Within r2SCAN+rVV10, B2 caesium bromide is found to have a magnetic moment per atom of 0.00 μB/atom. Within r2SCAN+rVV10, NaLi2Sr8Cu2Si4Cl5 [No. 166] is found to have a magnetic moment per atom of 0.00 μB/atom.